Simulation summary

CsCl-type CoAl, Mn_Al, 1 in 16 by PBEsol+SOC -> average DOS within approximately ±0.4 eV of the Fermi level 0.498 states/eV per atom, total spin moment ms of the cell 4.946 μ_B, maximum spin magnetic moment on a single atom 3.096 μ_B, largest single-atom μ_orb (magnitude) 0.017 μ_B
trigonal YNiSn in P31m, trigonal, Al_Sn, 1 in 9 by r2SCAN -> average DOS within approximately ±0.4 eV of the Fermi level 0.464 states/eV per atom
orthorhombic TaW3S2Se6 in Pmm2, orthorhombic, V_Se^{0} (site 1 of 3), 24-atom cell by HSE12 -> average DOS within approximately ±0.4 eV of the Fermi level 0.259 states/eV per atom
rhombohedral AgAu8Cu6 in R-3, rhombohedral by PBEsol -> average DOS within approximately ±0.4 eV of the Fermi level 0.323 states/eV per atom, energy relative to the composition-weighted average of Au3Cu2 and Ag3Cu2 in their P-3m1 forms -6.874 meV atom⁻¹
monoclinic TaPt2S2Se4 in Cm, monoclinic, S_Se^{0} (site 3 of 4), 27-atom cell by r2SCAN -> average DOS within approximately ±0.4 eV of the Fermi level 0.312 states/eV per atom
MoSi5C6 in P3m1, Sb substituting for Si (site 4 of 5), 1 in 20 by r²SCAN+SOC -> average DOS within approximately ±0.4 eV of the Fermi level 0.206 states/eV per atom
trigonal Sr3ScTi2O9 in P-3m1, trigonal by r²SCAN+SOC -> average DOS within approximately ±0.4 eV of the Fermi level 0.417 states/eV per atom
HfMoGa6 in P4/mmm, neutral Hf-on-Ga antisite (next to 8 Ga and 4 Hf), 32-atom cell by r2SCAN -> average DOS within approximately ±0.4 eV of the Fermi level 0.380 states/eV per atom
trigonal Cs3RbK2Bi2 in P3m1, trigonal, V_K^{0} (3-fold site), 32-atom cell by PBEsol -> average DOS within approximately ±0.4 eV of the Fermi level 1.050 states/eV per atom
cubic MnZn12 in Im-3, cubic by r2SCAN -> average DOS within approximately ±0.4 eV of the Fermi level 0.355 states/eV per atom, spin polarisation near the Fermi level -9.72 %, maximum spin magnetic moment on a single atom 3.559 μ_B
tetragonal CaAlSi in I41md, tetragonal, Ga_Si, 1 in 10 by MS0 -> average DOS within approximately ±0.4 eV of the Fermi level 0.350 states/eV per atom
tetragonal PtCu6Zn in P4/mmm, tetragonal by HISS -> average DOS within approximately ±0.4 eV of the Fermi level 0.206 states/eV per atom
orthorhombic SrAgIn2 in Cmcm, orthorhombic, In_Sr^{0}, 32-atom cell by r²SCAN+SOC -> average DOS within approximately ±0.4 eV of the Fermi level 0.370 states/eV per atom
hexagonal Mg7Zn in P-6m2, hexagonal, Zn_Mg^{0} (site 1 of 3), 48-atom cell by SCAN+rVV10 (remark: doubtful) -> average DOS within approximately ±0.4 eV of the Fermi level 0.316 states/eV per atom
RuIr3 in I4/mmm, Pd substituting for Ru, 1 in 8 by HISS -> average DOS within approximately ±0.4 eV of the Fermi level 0.602 states/eV per atom
Cu3BiS4 in Pmn21 by r²SCAN+D3(BJ)-ATM -> average DOS within approximately ±0.4 eV of the Fermi level 0.645 states/eV per atom
tetragonal Zr2Nb2CN in P4mm, tetragonal by WC -> average DOS within approximately ±0.4 eV of the Fermi level 0.738 states/eV per atom
tetragonal Ca2TiPt3Si4 in P-4m2, tetragonal, Si_i^{0}, 30-atom cell by HSE06 -> average DOS within approximately ±0.4 eV of the Fermi level 0.345 states/eV per atom
rhombohedral Ag4Cu3 in R3m, rhombohedral by N12 -> average DOS within approximately ±0.4 eV of the Fermi level 0.261 states/eV per atom
tetragonal TiIrAl5 in P4/mmm, tetragonal by HSE06 -> average DOS within approximately ±0.4 eV of the Fermi level 0.314 states/eV per atom
CaF2-type CoSi2, Pd_Si, 1 in 32 by vdW-DF3-opt1 -> average DOS within approximately ±0.4 eV of the Fermi level 0.404 states/eV per atom
triclinic Ca8PtIn2 in P-1, triclinic, Sn_In, 1 in 6 by r2SCAN -> average DOS within approximately ±0.4 eV of the Fermi level 0.640 states/eV per atom
hexagonal Hf6PdGa2 in P-62m, hexagonal, V_Ga^{0}, 27-atom cell by BLYP -> average DOS within approximately ±0.4 eV of the Fermi level 0.988 states/eV per atom
Sr3Nb2O7 in I4/mmm, neutral Nb interstitial, 24-atom cell by r²SCAN+D3(BJ)-ATM -> average DOS within approximately ±0.4 eV of the Fermi level 0.353 states/eV per atom